First-principles data

Al4N2PAs(11-20) surface (P3m1, trigonal), slab thickness = 5.3 Å by r²SCAN => mean NN distance 2.023 angstrom, z_max − z_min of the slab's atomic positions 4.643 angstrom, shortest interatomic distance 1.786 angstrom
La5AgZn4, (110) film, about 8 Å thick, with Cu for the outermost Ag by PBEsol => mean NN distance 3.097 angstrom, vertical distance between the top and bottom atoms 5.204 angstrom, nearest-neighbor distance between a substituted site and the rest of the film 2.917 angstrom
BiSb3Te6(100) surface (Imm2, orthorhombic), slab thickness = 8.7 Å by r²SCAN => mean NN distance 2.856 angstrom, z_max − z_min of the slab's atomic positions 8.231 angstrom, shortest interatomic distance 2.784 angstrom
Y2AuAg3 intermetallic (P4mm, tetragonal), (110) surface, slab thickness = 5.2 Å by r²SCAN => mean NN distance 2.881 angstrom, z_max − z_min of the slab's atomic positions 2.853 angstrom, shortest interatomic distance 2.806 angstrom
Pt5Ni intermetallic, (010)-oriented slab, around 12 angstroms thick, outermost platinum swapped out for iridium by PBEsol => mean NN distance 2.623 angstrom, vertical distance between the top and bottom atoms 9.357 angstrom, nearest-neighbor distance between a substituted site and the rest of the film 2.571 angstrom
praseodymium ruthenium phosphide (PrRu2P2) (I4/mmm, tetragonal), (100) surface, slab thickness = 8.1 Å by PBEsol => mean NN distance 2.415 angstrom, z_max − z_min of the slab's atomic positions 6.782 angstrom, shortest interatomic distance 2.266 angstrom
Mg6Pt2Ag (P-3m1), (10-10) surface, 8.0 Å film by r²SCAN => mean NN distance 2.670 angstrom, z_max − z_min of the slab's atomic positions 7.027 angstrom, shortest interatomic distance 2.553 angstrom
Nb8Rh intermetallic (I4/mmm, tetragonal), (110) surface, slab thickness = 20.5 Å by r²SCAN => mean NN distance 2.784 angstrom, z_max − z_min of the slab's atomic positions 18.24 angstrom, shortest interatomic distance 2.724 angstrom
KNaLaNbO5(100) surface (P4/nmm, tetragonal), slab thickness = 11.5 Å by HSE06 => mean NN distance 2.086 angstrom, z_max − z_min of the slab's atomic positions 12.43 angstrom, shortest interatomic distance 1.804 angstrom
potassium copper telluride (KCuTe), (11-20)-oriented slab, about 11 Å thick, orientation given in the ordered crystal's axes, with rubidium in place of the outermost potassium by PBEsol => mean NN distance 2.762 angstrom, vertical distance between the top and bottom atoms 9.349 angstrom, nearest-neighbor distance between a substituted site and the rest of the film 3.567 angstrom
W2Co intermetallic (I4/mcm, tetragonal), (101) surface, slab thickness = 11.1 Å by r²SCAN => mean NN distance 2.453 angstrom, z_max − z_min of the slab's atomic positions 9.523 angstrom, shortest interatomic distance 2.353 angstrom
gallium bismuth oxide (GaBiO4) (Cmmm, orthorhombic), (100) surface, slab thickness = 9.9 Å by r²SCAN => mean NN distance 1.989 angstrom, z_max − z_min of the slab's atomic positions 8.974 angstrom, shortest interatomic distance 1.906 angstrom
Ta2TiSiC4(11-20) surface (P3m1, trigonal), slab thickness = 8.2 Å by r²SCAN => mean NN distance 1.947 angstrom, z_max − z_min of the slab's atomic positions 6.825 angstrom, shortest interatomic distance 1.793 angstrom
ScAg8 (I4/mmm), (110) surface, 12.2 Å film by r²SCAN => mean NN distance 2.890 angstrom, z_max − z_min of the slab's atomic positions 10.36 angstrom, shortest interatomic distance 2.856 angstrom
molybdenum nickel silicide (MoNiSi) (Pnma, orthorhombic), (100) surface, slab thickness = 8.9 Å by r²SCAN => mean NN distance 2.340 angstrom, z_max − z_min of the slab's atomic positions 8.580 angstrom, shortest interatomic distance 2.192 angstrom
MgHgSe2 (Cm), (010) surface, 6.4 Å film by HSE06 => mean NN distance 2.552 angstrom, z_max − z_min of the slab's atomic positions 4.701 angstrom, shortest interatomic distance 2.506 angstrom
MgZn2WN4 (I-42m), (100) surface, 4.7 Å film by HSE06 => mean NN distance 1.876 angstrom, z_max − z_min of the slab's atomic positions 4.378 angstrom, shortest interatomic distance 1.788 angstrom
plutonium iodide (PuI3) (Cmcm, orthorhombic), atomically thin sheet, 2L by rVV10 => mean NN distance 3.200 angstrom, vertical distance between the top and bottom atoms 12.04 angstrom, average interlayer spacing 7.087 angstrom
MnPt5 intermetallic (Cmmm, orthorhombic), (010) surface, slab thickness = 11.7 Å by PBEsol => mean NN distance 2.682 angstrom, z_max − z_min of the slab's atomic positions 9.557 angstrom, shortest interatomic distance 2.652 angstrom
Ti3Fe2Pd intermetallic (P4/mmm, tetragonal), (110) surface, slab thickness = 6.1 Å by r²SCAN => mean NN distance 2.497 angstrom, z_max − z_min of the slab's atomic positions 4.322 angstrom, shortest interatomic distance 2.365 angstrom
Mn2Fe3Co2 intermetallic (C2/m, monoclinic), (110) surface, slab thickness = 7.6 Å by r²SCAN => mean NN distance 2.385 angstrom, z_max − z_min of the slab's atomic positions 6.883 angstrom, shortest interatomic distance 2.271 angstrom
Sc5Ru4In intermetallic (P4/mmm, tetragonal), (110) surface, slab thickness = 9.1 Å by r²SCAN => mean NN distance 2.723 angstrom, z_max − z_min of the slab's atomic positions 7.111 angstrom, shortest interatomic distance 2.617 angstrom
WMoGeSi3(010) surface (Cmcm, orthorhombic), slab thickness = 11.9 Å by r²SCAN => mean NN distance 2.557 angstrom, z_max − z_min of the slab's atomic positions 10.99 angstrom, shortest interatomic distance 2.431 angstrom
Y4ScCu5 intermetallic (P4/mmm, tetragonal), (101) surface, slab thickness = 13.3 Å by r²SCAN => mean NN distance 2.791 angstrom, z_max − z_min of the slab's atomic positions 12.41 angstrom, shortest interatomic distance 2.618 angstrom